SrPb$_2$Te$_3$ (P-3m1, no. 164), (11-20) face, 4.6 Å film by sX-LDA → calculated band gap 2.34 eV
SrSnS$_2$F (P4/nmm, no. 129), (100) face, 5.8 Å film by SCAN+rVV10 → calculated band gap 0.00 eV
BaPtSi$_3$ (I4mm, no. 107), (100) face, 11.0 Å film by DFT (LDA) → calculated band gap 0.00 eV [experiment: bulk BaPtSi3 (BaNiSn3 type, I4mm): band gap = 0 eV (a metal, no gap)]
MnFeCoNi (I-4m2, no. 119) by DFT-HSE06 → calculated band gap 0.00 eV
Mo2C (P-31m), (10-10) surface, 13.5 Å film by DFT-HSE06 → calculated band gap 0.00 eV [experiment: bulk Mo2C (phase not stated): band gap = 0 eV (a metal, no gap)]
tin sesquiselenide (Pnma, no. 62), (010) face, 4.0 Å film by DFT-HSE06 → calculated band gap 2.81 eV
Zr2NiSi2 (C2/m) by DFT-HSE06 → calculated band gap 0.00 eV
Ba$_3$Pd$_2$Ge$_4$ (C2/m, no. 12), (110) face, 4.0 Å film by HSE12s → calculated band gap 0.16 eV